First-principles data

[HSE] trigonal Ga4Sb3S4 (P312): calculated minimum direct energy gap = 1.54 eV, calculated band gap including spin-orbit coupling = 1.24 eV